Simulation summary

crystal & case & theory & r(H–Ge) of the bond to the substrate prior to the kick [Å] & Bader effective charge of the struck hydrogen atom before momentum transfer [e] \\
\hline
(2×1)-reconstructed Si0.5Ge0.5(100) surface with one H bonded to each dimer atom and 0.8 HF per nm² added afterward & recoil ejection of H from the surface, hydrogen at the very top of the slab, attached through 1 H–Ge bond, recoiling perpendicularly outward, 0 K, 1.22 nm² cell & r2SCAN & 1.54 & -0.26 \\